Simulation summary

* trigonal gallium aluminum arsenide GaAl<sub>2</sub>As<sub>3</sub> in P3m1: SCAN computed largest energy gap near the Fermi level 1.476 eV, computed energy gap between occupied and unoccupied states 1.476 eV
* Hf2TiVO8 in P1, neutral V-on-Hf antisite (site 2 of 2), 36-atom cell: DFT-PBEsol (remark: doubtful: it relaxed to a cell whose proportions differ from the given one's by over 8%) computed largest energy gap near the Fermi level 2.035 eV, computed energy gap between occupied and unoccupied states 0.072 eV
* monoclinic yttrium scandium aluminum nitride YSc<sub>2</sub>AlN<sub>4</sub> in P2/m, neutral yttrium antisite on the scandium site (site 1 of 2), 32-atom supercell: rSCAN computed largest energy gap near the Fermi level 0.647 eV
* Mg7SeTe6 in R-3m, neutral Te vacancy (site 2 of 3), 42-atom cell: PBEsol0 (remark: doubtful) computed largest energy gap near the Fermi level 1.014 eV